| Formula | Case | Method | Remark | Segregation energy from a substitutional site in bulk MoSi2 (negative if bound) [eV] |
|---|---|---|---|---|
| P substitution for Mo at the (112)[1-10] symmetric tilt GB in C11b-type MoSi2 | substituting on the most open Mo site, one solute atom per 0.82 nm² | r2SCAN meta-GGA | not checked against measurements; the solute relaxes over 1 Å off that site | -2.63 |